Calculated properties

formula; system; theory; remark; principal ²⁷Al hyperfine coupling of smallest magnitude [MHz]; ²⁷Al principal hyperfine constant Aii (middle in magnitude) [MHz]; largest-magnitude principal value of the ²⁷Al hyperfine tensor [MHz]
w-aluminum nitride; complex formed by an Al-site vacancy and Sc on the Al site, charge -1, spin 1, about Cs symmetry, nucleus: Al with 4 N at 1.87 to 1.89 Å, 1.87 Å from the atom with the most spin, mean of 2 alike; HSE06 hybrid DFT; the isotropic part lacks core polarization; -13.5; -15.0; -15.2